Calculated properties

r2SCAN predicts that ScMnP (space group P-62m) has a Sc 3d PDOS at EF (states/eV/Sc atom) of 0.39, a Mn 3d PDOS at EF (states/eV/Mn atom) of 0.43 and a P 3p PDOS at EF (states/eV/P atom) of 0.065.